PBEsol gives Ti4Cr3N7 [C2/m] (on the lattice of Zr4Cr3N7) a mean nearest-neighbour (NN) spacing of 2.109 Å and a mean bond length between the Ti site and its 6 nearest neighbours of 2.207 Å.
PBEsol predicts that monoclinic Fe3Co3Pd2Ni4 [Cm] (+3.6% [100] uniaxial strain, lateral dimensions fixed) has a mean nearest-neighbour (NN) spacing of 2.485 Å, a shortest Ni–neighbor distance in the first coordination shell of 2.466 Å and a first-shell Ni bond distance (max.) of 2.668 Å.